We ran MACE-MPA-0 (machine-learned potential) on Ba$_{3}$VO$_{6}$ (Cmc2$_{1}$) (remark: doubtful: the cell is unstable against strain in DFT) and found that its bulk modulus is 50 GPa.
When Ti$_{3}$CoZn$_{2}$ (P4/mmm) is calculated with GGA-PBEsol, the bulk modulus is 144 GPa.
We ran GGA-PBEsol on ZrNbBi (Fmmm) and found that its bulk modulus is 117 GPa.
We ran SevenNet-0 (machine-learned potential) on Ti$_{3}$GaAl$_{2}$ (C2/m) and found that its bulk modulus is 116 GPa.
We ran MACE-MPA-0 (machine-learned potential) on Cs₂IrCl₄Br₂ (I4/mmm, No. 139) and found that its bulk modulus is 8 GPa.
When MnCoAlB2 (Amm2) is calculated with GGA-PBEsol, the bulk modulus is 233 GPa.
We ran GGA-PBEsol on ordered Pt$_{2}$Ge$_{0.2}$Si$_{0.8}$ (C2/m) and found that its bulk modulus is 225 GPa.
We ran PBEsol+D3 on RbLiBr2 (Immm) and found that its bulk modulus is 16 GPa.
When ordered Ba$_{0.5}$Ca$_{0.5}$Y$_{2}$O$_{4}$ (F$\bar{4}$3m) is calculated with WC, the bulk modulus is 116 GPa.
We ran GGA-PBEsol on chalcopyrite MgSnAs$_{2}$ and found that its bulk modulus is 51 GPa.
When TiMo2W3PtAl (P1) is calculated with MACE-MPA-0 (machine-learned potential), the bulk modulus is 270 GPa.
When CrCo3 (Pm-3m) is calculated with r²SCAN (remark: doubtful: the cells may be in different spin or electronic states, so their differences needn't come from the stated change), the bulk modulus is 94 GPa.
When Ca$_{4}$Cu (P$\bar{4}$2$_{1}$c) is calculated with HSE06, the bulk modulus is 21 GPa.
When Nb$_{6}$IrAu (Pm$\bar{3}$) is calculated with GGA-PBEsol, the bulk modulus is 221 GPa.
We ran GGA-PBEsol on Pd$_{6}$AuIn$_{8}$ (R$\bar{3}$) and found that its bulk modulus is 112 GPa.
We ran rVV10 on Sr$_{2}$SnI$_{6}$ (C2/m) and found that its bulk modulus is 15 GPa.